{"formula": "TlSc8Se3S9", "sg": "Pm", "xc": "DFT-r2SCAN", "bulk elastic modulus [GPa]": 49}
{"formula": "Re2BC", "sg": "P-3m1", "xc": "DFT-r2SCAN", "bulk elastic modulus [GPa]": 403}
{"formula": "Hf2Ti3N4", "sg": "P-3m1", "xc": "DFT-r2SCAN", "bulk elastic modulus [GPa]": 242}
{"formula": "CoFe2O4", "sg": "P4122", "experiment": "CoFe2O4 (inverse spinel, Fd-3m): bulk modulus 179.4 GPa (298 K, reciprocal of compressibility)", "xc": "r2SCAN+U", "bulk elastic modulus [GPa]": 193}
{"formula": "Y5W2O12", "sg": "C2/m", "xc": "r2SCAN+U", "bulk elastic modulus [GPa]": 173}
{"formula": "HgMoO4", "sg": "P-1", "xc": "r2SCAN+U", "bulk elastic modulus [GPa]": 65}
{"formula": "GdAsO4", "sg": "P4/nbm", "xc": "DFT-r2SCAN", "bulk elastic modulus [GPa]": 154}
{"formula": "Cu16Cd8Sn7TcTe24Se8", "sg": "Cm", "xc": "r2SCAN+rVV10", "bulk elastic modulus [GPa]": 55}
{"formula": "KNaIr4Zn2Ge4", "sg": "Pmma", "xc": "r2SCAN+rVV10", "bulk elastic modulus [GPa]": 56}
{"formula": "Ca2MnAl2GeSi2", "sg": "P3m1", "xc": "DFT-r2SCAN", "bulk elastic modulus [GPa]": 58}
{"formula": "HfNb3Se2", "sg": "C2/m", "xc": "r2SCAN+rVV10", "bulk elastic modulus [GPa]": 121}
{"formula": "BeZrTe", "sg": "Cmcm", "xc": "r2SCAN+rVV10", "bulk elastic modulus [GPa]": 51}
{"formula": "Li2Ba2AgAsTe2", "sg": "P-3m1", "xc": "r2SCAN+rVV10", "bulk elastic modulus [GPa]": 38}
{"formula": "HfNi4As2", "sg": "P42/mnm", "xc": "DFT-r2SCAN", "bulk elastic modulus [GPa]": 191}
{"formula": "Mn23V2O50", "sg": "C2/m", "xc": "r2SCAN+U+rVV10", "bulk elastic modulus [GPa]": 76}
{"formula": "VRe2C2", "sg": "P63/mmc", "xc": "DFT-r2SCAN", "bulk elastic modulus [GPa]": 367}
{"formula": "CoSiN2", "sg": "I-42d", "xc": "r2SCAN+rVV10", "bulk elastic modulus [GPa]": 219}
{"formula": "2H-LaBr2", "sg": "P63/mmc", "xc": "r2SCAN+D4", "bulk elastic modulus [GPa]": 18}
{"formula": "SrMgVO5", "sg": "P2_12_12_1", "xc": "r2SCAN+U", "bulk elastic modulus [GPa]": 66}
{"formula": "TmRhSn", "sg": "P-62m", "xc": "DFT-r2SCAN", "bulk elastic modulus [GPa]": 122}
{"formula": "KBaInP2", "sg": "Pbcm", "xc": "r2SCAN+rVV10", "bulk elastic modulus [GPa]": 34}
{"formula": "RhPt6Ge", "sg": "I4mm", "xc": "DFT-r2SCAN", "bulk elastic modulus [GPa]": 229}
{"formula": "Mg2IrCu3", "sg": "P6_3/mmc", "xc": "DFT-r2SCAN", "bulk elastic modulus [GPa]": 126}
{"formula": "Gd2IrO6", "sg": "P2_12_12_1", "xc": "DFT-r2SCAN", "bulk elastic modulus [GPa]": 139}
{"formula": "Tl3ScIn2Se6", "sg": "I4/mcm", "xc": "r2SCAN+rVV10", "bulk elastic modulus [GPa]": 32}
{"formula": "HfPt11B3", "sg": "P-6m2", "xc": "DFT-r2SCAN", "bulk elastic modulus [GPa]": 243}
{"formula": "Sc6Ta3C6S2Br", "sg": "P6_3/mmc", "xc": "DFT-r2SCAN", "bulk elastic modulus [GPa]": 166}
{"formula": "KTa8C4Se8", "sg": "P-3m1", "xc": "DFT-r2SCAN", "bulk elastic modulus [GPa]": 45}
{"formula": "ZnNiP2S6", "sg": "P21/c", "xc": "r2SCAN+rVV10", "bulk elastic modulus [GPa]": 49}
{"formula": "TlAgTe2", "sg": "P4/nmm", "xc": "r2SCAN+rVV10", "bulk elastic modulus [GPa]": 35}
{"formula": "Ta2O5", "sg": "C2/m", "xc": "DFT-r2SCAN", "bulk elastic modulus [GPa]": 216}
{"formula": "Na6LaSb3", "sg": "R-3m", "xc": "DFT-r2SCAN", "bulk elastic modulus [GPa]": 32}